DFT results

Calculations on theta-alumina with DD-PBE0 yield a calculated VBM–CBM gap of 7.99 eV. As measured, it has a band gap of 7.4 eV (θ).
Calculations on trigonal ordered Sn<sub>0.5</sub>Ge<sub>0.5</sub> (P-3m1, trigonal) (at 2 GPa) with hybrid DFT (HSE06) yield a calculated VBM–CBM gap of 0.00 eV.
With hybrid DFT (HSE06), we obtain for tetragonal Pt<sub>4</sub>NbW<sub>3</sub> (I4/mmm, tetragonal) a calculated VBM–CBM gap of 0.00 eV.
Calculations on trigonal K<sub>2</sub>RhO<sub>2</sub>F (P-3m1, trigonal) with DFT (LDA) yield a calculated VBM–CBM gap of 1.23 eV.